First-principles data

Formula, Symmetry, Case, Theory, Result
Cr5Te6, No. 162, (11-20) facet, r2SCAN meta-GGA, vacuum work function 5.00 eV
CuMn2WO6, P1, -, r2SCAN+U, elastic shear modulus 45 GPa; modulus of elasticity 122 GPa
ordered CoAs0.5P0.5, No. 11, (101) facet, r2SCAN meta-GGA, vacuum work function 5.24 eV
Mg2ZnSeS2, No. 36, -, HSE06 hybrid DFT, calculated smallest direct gap 3.81 eV
TlRuO4, I41/a, -, r2SCAN meta-GGA, atomic volume 17.1 Å³/atom
iron(III) oxide-hydroxide, No. 160, -, r2SCAN+U+rVV10, magnetisation with non-collinear order allowed 0.00 T; net moment per magnetic atom from an unconstrained noncollinear calculation 0.00 μB
ZrRu2O5, No. 31, -, r2SCAN meta-GGA, ΔH_f -1.93 eV/atom
BiRhRuO6, No. 31, -, r2SCAN+rVV10, density ρ 7.94 g/cm³; decomposition energy ΔE_d (compound minus competing phases) 48 meV per atom; cohesive energy E_c 4.70 eV/atom; density of states at the Fermi level 0.13 per eV per atom